First-principles data

Within ωB97M-V//ωB97X-D3(BJ), the gas-phase dissociation Co(acac)3 → Co(acac)2 + acac (acac: acetylacetonato) (remark: not checked against measurements) is found to have a D_0 of 1.81 eV.